## VB (vanadium monoboride) (space group Pnma)
DFT (r2SCAN) results
magnetization M: 0.00 μ_B/atom

## B4 C16 Mn1 N16 Zn1 (space group P-3m1)
r2SCAN+rVV10 results
remark: the magnetic order is undecided
magnetization M: 0.13 μ_B/atom

## La1 Mn4 Si4 Y1 (space group P4/mmm)
DFT (r2SCAN) results
magnetization M: 0.00 μ_B/atom

## Ge1 Li2 Mn1 O4 (space group Pmn21)
r2SCAN+U results
magnetization M: 0.00 μ_B/atom

## Al7 Hf1 In1 La7 O24 (space group Cm)
r2SCANh results
magnetization M: 0.00 μ_B/atom

## K2 Te5 (space group C2/m)
DFT (r2SCAN) results
magnetization M: 0.00 μ_B/atom

## LaCu4Zn2 (space group I4/mmm)
r2SCAN+rVV10 results
magnetization M: 0.00 μ_B/atom

## Ba24 O40 Si7 Ti1 (space group I-4m2)
r2SCAN0 results
magnetization M: 0.00 μ_B/atom